First-principles data

monoclinic La4Ir2Rh [No. 12] by PET-OMat-S (machine-learned potential) → lowest zone-center optical phonon frequency (negative if imaginary) 40.35 cm-1
L1₂-ordered Pt3Ag, Re substitutional on Ag (Re_{Ag}), sublattice concentration 1/8 by r2SCAN+SOC → near-Fermi-level density of states (DOS, window half-width ≈ 0.4 eV) 0.892 states/eV per atom
trigonal Cs2NaMnH6 (11-20) surface [No. 164], 9.3 Å thin film by r2SCAN meta-GGA → net spin moment 0.20 μB per atom
tetragonal CaRhAl5 [No. 123], Na substitutional on Ca (Na_{Ca}), sublattice concentration 1/4 by TM (remark: doubtful) → near-Fermi-level density of states (DOS, window half-width ≈ 0.4 eV) 0.369 states/eV per atom
trigonal HfRhGe [No. 157], neutral Ge vacancy (V_{Ge}) (next to 3 Hf and 6 Rh), supercell size: 27 atoms, reference: pure elements by DFT (PBEsol) → defect formation enthalpy ΔHf 1.84 eV
monoclinic Ga2TeS [No. 12] by HSE06+D3 → calculated minimum direct band gap 1.482 eV, reciprocal of the direction-averaged inverse hole effective mass 0.363 m₀
Pt3PdNi4 [P4mm] by DFT (PBEsol) → net spin moment 0.52 μB per atom
KInTe2 [I4/mcm], neutral Te-on-In antisite, 32-atom cell by mBEEF → calculated largest spacing between adjacent energy levels near the Fermi level 0.593 eV, calculated energy separation between the highest filled and lowest empty states 0.000 eV